compound	space group	case	theory	remark	result	expt.
Pb2NiF6	P-3m1	-	rSCAN	-	largest atomic spin magnetic moment 1.736 Bohr magnetons	-
KYFeCl6	P312	-	WC	-	largest atomic spin magnetic moment 3.589 Bohr magnetons	-
ScCoC	P42/mmc	spins alternating (110) planes	DFT-LDA	doubtful	largest atomic spin magnetic moment 0.000 Bohr magnetons	-
Na3Mn2BiO6	C2	-	EV93	-	largest atomic spin magnetic moment 3.583 Bohr magnetons	-
Mn2V3GaS8	R-3m	-	HISS	not the ground state	largest atomic spin magnetic moment 4.508 Bohr magnetons	-
Cs5CoSO2	P4/mmm	-	LDA+U	-	largest atomic spin magnetic moment 1.844 Bohr magnetons	-
CaLa2IrO6	R-3	-	HSE12	-	largest atomic spin magnetic moment 0.750 Bohr magnetons	-
anhydrous copper nitroprusside (FeCuC5N6O)	-	+1.6% biaxial (110) strain at constant perpendicular cell length	HSE06 hybrid DFT	-	largest atomic spin magnetic moment 0.780 Bohr magnetons; total energy per atom referenced to zero strain 2.225 meV/atom; average in-plane normal stress (+ tensile, − compressive) 1.337 GPa	-
perovskite KNiF3	-	under biaxial strain of +0.75% in the (001) plane	DFT (PBEsol)	-	largest atomic spin magnetic moment 1.505 Bohr magnetons; total energy per atom referenced to zero strain 0.508 meV/atom; average in-plane normal stress (+ tensile, − compressive) 1.357 GPa	unstrained KNiF3 (perovskite, Pm-3m): ordered moment = 2.2 μB (for Ni)
BaFeIrO6	P312	P = 1.5 GPa	DFT-LDA	-	largest atomic spin magnetic moment 1.466 Bohr magnetons	-
Ag2MnSiSSe3	Cm	-	PBEsol+SOC	-	largest atomic spin magnetic moment 4.164 Bohr magnetons; largest magnitude of the atomic orbital moment μ_L 0.007 Bohr magnetons	-
BiNi2GaO6	R3	under biaxial strain of -3.6% in the (11-20) plane	HSE06 hybrid DFT	-	largest atomic spin magnetic moment 1.678 Bohr magnetons; total energy per atom referenced to zero strain 23.85 meV/atom; average in-plane normal stress (+ tensile, − compressive) -10.54 GPa	-